Computed values

r²SCAN+D3(BJ)-ATM predicts that PoTe3Cl4 (space group Cm) has a mixing energy relative to PoCl and TeCl in the C2/m structure of -1.876 meV/atom.